Computed values

La2Rh(010) in Pnma | r²SCAN | surface energy per unit area 0.8 J/m^2
ordered YMg1.5Zn1.5(02-21) in R3m | r²SCAN | surface energy per unit area 1.2 J/m^2
AgZnGaTe3 in I-42d, (103) surface | r²SCAN+rVV10 | surface energy per unit area 0.5 J/m^2
ZnSnAsP(101) in I212121 | r²SCAN | surface energy per unit area 0.8 J/m^2